First-principles data

According to vdW-DF3-opt1, the (110) facet of AsCoNi [#216] (7.6-Å-thick slab) has a WF of 4.94 eV. At the PBEsol level, Nb4W3C3N4 [P3m1] shows a heat of formation of -0.74 eV/atom. At the r2SCAN level, Hf(Ba) (site 1 of 3) in hexagonal perovskite Ba5O15Ta4 (sublattice concentration 1/5) (remark: doubtful) shows a substitution energy of 4.33 eV. At the rMS-RPBEl level, the (010) surface of Ca3Pt4Si2 [C2/m] (8.5 Å film) (remark: doubtful: it includes the strain energy of another functional's geometry) shows a surface energy γ of 1.06 J/m2.